{"formula": "monoclinic Ga2AlP2As(010) slab", "sg": "Cm", "case": "t_film = 3.9 Å", "xc": "PBEsol", "average nearest-neighbor distance [Å]": 2.312, "distance between the top and bottom atomic planes of the slab [Å]": 2.637, "shortest interatomic distance [Å]": 2.282}
{"formula": "marcasite RuP2(100) slab", "case": "t_film = 10.2 Å", "xc": "PBEsol", "average nearest-neighbor distance [Å]": 2.247, "distance between the top and bottom atomic planes of the slab [Å]": 9.232, "shortest interatomic distance [Å]": 2.206}
{"formula": "trigonal Fe2VN3(11-20) slab", "sg": "P3m1", "case": "t_film = 4.5 Å", "xc": "PBEsol", "remark": "doubtful", "average nearest-neighbor distance [Å]": 1.775, "distance between the top and bottom atomic planes of the slab [Å]": 3.244, "shortest interatomic distance [Å]": 1.711}
{"formula": "In2PSb", "sg": "P3m1", "case": "(11-20) surface, 8.7 Å film", "xc": "PBEsol", "average nearest-neighbor distance [Å]": 2.592, "distance between the top and bottom atomic planes of the slab [Å]": 7.643, "shortest interatomic distance [Å]": 2.500}
{"formula": "tetragonal Ti2CN(110) slab", "sg": "P4/mmm", "case": "t_film = 6.4 Å", "xc": "PBE", "average nearest-neighbor distance [Å]": 2.094, "distance between the top and bottom atomic planes of the slab [Å]": 4.423, "shortest interatomic distance [Å]": 2.025}
{"formula": "L12 Fe3Pt", "sg": "Pm-3m", "case": "(111) surface, 8.6 Å film", "xc": "PBE", "average nearest-neighbor distance [Å]": 2.620, "distance between the top and bottom atomic planes of the slab [Å]": 6.487, "shortest interatomic distance [Å]": 2.598}
{"formula": "InSc2N3", "sg": "Immm", "case": "(001) surface, 9.6 Å film", "xc": "PBEsol", "average nearest-neighbor distance [Å]": 2.135, "distance between the top and bottom atomic planes of the slab [Å]": 8.037, "shortest interatomic distance [Å]": 2.105}
{"formula": "rhombohedral InBP2(11-20) slab", "sg": "R3m", "case": "t_film = 5.4 Å", "xc": "PBEsol", "average nearest-neighbor distance [Å]": 2.071, "distance between the top and bottom atomic planes of the slab [Å]": 4.339, "shortest interatomic distance [Å]": 1.903}
{"formula": "trigonal ordered MgS0.5Se0.5(11-20) slab", "sg": "P3m1", "case": "t_film = 6.2 Å", "xc": "PBE", "average nearest-neighbor distance [Å]": 2.439, "distance between the top and bottom atomic planes of the slab [Å]": 4.545, "shortest interatomic distance [Å]": 2.372}
{"formula": "trigonal GaAlNAs(11-20) slab", "sg": "P3m1", "case": "t_film = 5.3 Å", "xc": "PBEsol", "average nearest-neighbor distance [Å]": 2.015, "distance between the top and bottom atomic planes of the slab [Å]": 4.533, "shortest interatomic distance [Å]": 1.828}
{"formula": "Mn2AlB2 MAB phase(100) slab", "case": "t_film = 5.8 Å", "xc": "PBE", "average nearest-neighbor distance [Å]": 2.007, "distance between the top and bottom atomic planes of the slab [Å]": 4.514, "shortest interatomic distance [Å]": 1.760}
{"formula": "rock-salt InN(001) slab", "sg": "Fm-3m", "case": "t_film = 13.9 Å", "xc": "PBEsol", "average nearest-neighbor distance [Å]": 2.308, "distance between the top and bottom atomic planes of the slab [Å]": 11.59, "shortest interatomic distance [Å]": 2.298}